Simulation summary

Task: estimate the r²SCAN on HSE06 geometries result for germanium at the silicon position adjacent to a carbon monovacancy in 4H-silicon carbide (space group P6_3mc) (4H polytype, charge +1, spin 1/2, on the hexagonal site of Si and the quasi-cubic site of C, about Cs symmetry, nucleus: C with 4 Si at 1.86 to 1.89 Å, 1.86 Å from the atom with the most spin, mean of 2 alike).
Answer: net spin on the atom (in its Voronoi cell) 0.026 electrons

Q: What does DD-PBE0 on HSE06 geometries give for an indium substitutional adjacent to an iron interstitial in diamond cubic silicon (charge 0, spin 3/2, about C2v symmetry, nucleus: Si with 4 Si at 2.34 to 2.36 Å, 4.57 Å from the atom with the most spin, mean of 4 alike)?
A: The net spin on the atom (in its Voronoi cell) is 0.012 electrons.

Task: estimate the DD-PBE0 on HSE06 geometries result for silicon at the hafnium position in hafnium oxide (space group Pca2_1) (charge -1, spin 1/2, about C1 symmetry, nucleus: Si with 3 O at 1.68 to 1.71 Å, part of the defect and with the most spin) (remark: the electron may be partly the host's own).
Answer: net spin on the atom (in its Voronoi cell) 0.596 electrons